PBEsol run on ScZrRuRh (P4mm) finished: bulk modulus K = 170 GPa
Stillinger-Weber (force field) run on Cd4HgS5 (I-4m2) finished: VRH shear modulus G = 37.69 GPa, Young's modulus (Voigt–Reuss–Hill average) = 94.14 GPa, c11 = 115.6 GPa, c12 = 29.45 GPa, c13 = 41.85 GPa, c33 = 104.7 GPa
LDA run on Zn2Au2MgBa (No. 164) finished: density of electronic states g(E) within roughly 0.2 eV on either side of the Fermi level = 0.513 states/eV per atom
TASK run on Cu2Mg2Ba3As4 (No. 164) finished: effective mass of electrons = 0.74 m_e